First-principles data

Within DFT (PBEsol), Li3K2CsSe3O12 [Imm2, #44] (remark: doubtful: the cell's symmetry or starting geometry may have kept it from a lower structure) is found to have a hole effective mass m_h* harmonically averaged over directions of 2.311 m₀.
Within r2SCAN meta-GGA, Ga3In3P2As4 [C222, #21] is found to have a hole effective mass m_h* harmonically averaged over directions of 0.111 m₀.
GaBiO3 [Pmc21, #26] was studied in DFT-LDA, where its hole effective mass m_h* harmonically averaged over directions equals 1.139 m₀.
A nanosheet of Bi2PoSe2 [R3m, #160] (1L) was studied in r²SCAN+rVV10, where its hole effective mass m_h* harmonically averaged over directions equals 0.435 m₀.
K3H2F [Immm, #71] was studied in DFT-LDA, where its hole effective mass m_h* harmonically averaged over directions equals 1.536 m₀.
Mn2RbCsBr6 [P-6m2, #187] was studied in rSCAN (remark: not the ground state; doubtful), where its hole effective mass m_h* harmonically averaged over directions equals 1.173 m₀.
SnGeS2Se2 [P1] was studied in BEEF-vdW (remark: doubtful), where its hole effective mass m_h* harmonically averaged over directions equals 0.632 m₀.
Within HSE06 hybrid DFT, Ca2KCsSb2 [P4mm, #99] (remark: doubtful) is found to have a hole effective mass m_h* harmonically averaged over directions of 2.613 m₀.